{"formula": "wurtzite AlN", "sg": "P63mc", "case": "Ga-Ca pair (Ga_Al–Ca_Al), charge 0, spin 1/2, about C1 symmetry, nucleus: Al with 4 N at 1.86 to 1.93 Å, 1.93 Å from the atom with the most spin", "xc": "PBEsol on HSE06 geometries", "e²qQ/h of ²⁷Al [MHz]": 7.58, "atomic spin population (Voronoi partitioning) [electrons]": 0.002}
{"formula": "alpha-Al2O3", "case": "Ir on the Al site (Ir_Al), charge +2, spin 1, about C1 symmetry, nucleus: Al with 6 O at 1.81 to 2.04 Å, 2.89 Å from the atom with the most spin", "xc": "r2SCAN on HSE06 geometries", "e²qQ/h of ²⁷Al [MHz]": -3.40, "atomic spin population (Voronoi partitioning) [electrons]": 0.005}